Computed values

## aluminum nitride (AlN) (P6$_{3}$mc, hexagonal), ordered alloy formed by replacing 1 out of every 8 N atoms with Sb, B4 parent lattice, cell formula Al$_{8}$N$_{7}$Sb, cell symmetry P3m1, total charge 0, shear plane (10$\bar{1}$0), shear direction [$\bar{1}$2$\bar{1}$0], all other stresses zero
r²SCAN results
length of the most stretched Al–N bond at 0% shear strain: 1.996 Å
length of the most stretched Al–N bond at 1.4% shear strain: 2.003 Å
length of the most stretched Al–N bond at 3.5% shear strain: 2.014 Å
length of the most stretched Al–N bond at 7% shear strain: 2.037 Å
length of the most stretched Al–N bond at 10.5% shear strain: 2.068 Å
length of the most stretched Al–N bond at 14% shear strain: 2.116 Å